| compound | space group | system | functional | result |
|---|---|---|---|---|
| Mg2Ga | R32 | V_Mg^{0} center (next to 6 Ga and 6 Mg), 24-atom cell | DFT (r2SCAN) | electronic DOS in a window of about ±0.4 eV centered on the Fermi energy 0.374 states/eV per atom |
| Li2MgIr | P-43m | Mn_Mg center (next to 4 Ir, 4 Li and 6 Mg), 1 in 8 | DFT (LDA) | electronic DOS in a window of about ±0.4 eV centered on the Fermi energy 0.394 states/eV per atom; near-E_F spin polarization 10.03 %; total magnetization of the cell 3.754 Bohr magnetons; largest atomic spin magnetic moment 3.249 Bohr magnetons |
| Pt9CuZn2 | P4/mmm | Ga substituting for Zn, 1 in 8 | hybrid DFT (HSE06) | electronic DOS in a window of about ±0.4 eV centered on the Fermi energy 0.607 states/eV per atom |
| Ru2Al3 | I4/mmm | Pt substituting for Al (next to 6 Al and 8 Ru), 1 in 15 | DFT (r2SCAN) | electronic DOS in a window of about ±0.4 eV centered on the Fermi energy 0.235 states/eV per atom |
| Ba3ZrRu2O9 | P6_3/mmc | Sn_Ru center, 1 in 4 | revTPSS | electronic DOS in a window of about ±0.4 eV centered on the Fermi energy 0.435 states/eV per atom |
| Sc10Sn3Sb3 | P-62m | Sc_Sn^{0} center, 32-atom cell | r2SCAN-L | electronic DOS in a window of about ±0.4 eV centered on the Fermi energy 0.967 states/eV per atom |
| shandite-type Pd3Tl2S2 | - | - | DFT (r2SCAN) | electronic DOS in a window of about ±0.4 eV centered on the Fermi energy 0.510 states/eV per atom |
| Mn4ZnGaC2 | P-6m2 | V_Ga^{0} center, 32-atom cell | HISS | electronic DOS in a window of about ±0.4 eV centered on the Fermi energy 0.292 states/eV per atom; near-E_F spin polarization -5.03 %; total magnetization of the cell 48.6 Bohr magnetons; largest atomic spin magnetic moment 3.258 Bohr magnetons |
| HfRuFeGa | F-43m | neutral Fe vacancy, 32-atom cell | DFT (PBEsol) | electronic DOS in a window of about ±0.4 eV centered on the Fermi energy 0.890 states/eV per atom; near-E_F spin polarization -41.48 %; total magnetization of the cell 5.133 Bohr magnetons; largest atomic spin magnetic moment 1.844 Bohr magnetons |
| dititanium trioxide (Ti2O3) | Immm | Zr_Ti center, 25% Zr | r2SCAN+SOC | electronic DOS in a window of about ±0.4 eV centered on the Fermi energy 0.536 states/eV per atom |
| MgZr3Pd12 | P4/mmm | neutral Pd vacancy (site 1 of 5), 32-atom cell | r2SCAN+SOC | electronic DOS in a window of about ±0.4 eV centered on the Fermi energy 0.277 states/eV per atom |
| Ba2MgCu3Sb4 | C222 | Li_Cu center (4-fold site), 1 in 9 | BEEF-vdW | electronic DOS in a window of about ±0.4 eV centered on the Fermi energy 0.155 states/eV per atom |
| Mn2Ge | Fmmm | - | hybrid DFT (HSE06) | electronic DOS in a window of about ±0.4 eV centered on the Fermi energy 0.441 states/eV per atom; near-E_F spin polarization -32.47 %; largest atomic spin magnetic moment 4.204 Bohr magnetons |
| ordered MoGe0.75Si1.25 | P4mm | V_Si^{0} center (site 5 of 5), 48-atom cell | r2SCAN+D3(BJ)-ATM | electronic DOS in a window of about ±0.4 eV centered on the Fermi energy 0.256 states/eV per atom |
| HfV2P | Cmcm | - | MS-B86bl | electronic DOS in a window of about ±0.4 eV centered on the Fermi energy 0.535 states/eV per atom |
| La3Rh9B2Sb | P-3m1 | Cl_B center, 1 in 4 | AM05 | electronic DOS in a window of about ±0.4 eV centered on the Fermi energy 0.673 states/eV per atom |
| NbPd12Al3 | P4/mmm | - | HSE12s | electronic DOS in a window of about ±0.4 eV centered on the Fermi energy 0.328 states/eV per atom |
| SrY2Ag2Al7 | C2/m | V_Ag^{0} center, 36-atom cell | hybrid DFT (HSE06) | electronic DOS in a window of about ±0.4 eV centered on the Fermi energy 0.358 states/eV per atom |
| Sc4CoZnGa2 | R-3m | Cd_Zn center, 1 in 4 | DFT (PBEsol) | electronic DOS in a window of about ±0.4 eV centered on the Fermi energy 0.572 states/eV per atom; near-E_F spin polarization 3.94 %; total magnetization of the cell 2.364 Bohr magnetons; largest atomic spin magnetic moment 0.952 Bohr magnetons |
| Ag12Zn3Al | P4/mmm | neutral C interstitial, 32-atom cell | r2SCAN-L | electronic DOS in a window of about ±0.4 eV centered on the Fermi energy 0.275 states/eV per atom |
| PdNiSb | F-43m | - | optB86b-vdW | electronic DOS in a window of about ±0.4 eV centered on the Fermi energy 0.669 states/eV per atom |
| Sn3Si3C4Ge2 | Cm | Ge_Sn^{0} center (next to 4 C), 36-atom cell | DFT (PBEsol) | electronic DOS in a window of about ±0.4 eV centered on the Fermi energy 0.192 states/eV per atom |
| AgGa6Sn | P4/mmm | Cu_Ag center, 1 in 4 | r2SCAN+SOC | electronic DOS in a window of about ±0.4 eV centered on the Fermi energy 0.348 states/eV per atom |
| Sc2RuZn4 | P4/nmm | Zr_Sc center (10-fold site), 1 in 8 | rVV10 | electronic DOS in a window of about ±0.4 eV centered on the Fermi energy 0.340 states/eV per atom |